DFT results

| Compound | System | Theory | net atomic charge of copper in the Hirshfeld scheme [e] |
|---|---|---|---|
| gaseous Cu(OH)(iPr-amd)⁻ | singlet, rearranged, anion of: (N,N'-diisopropylacetamidinato)(hydroxo)copper | ωB97X-D3(BJ) | 0.24 |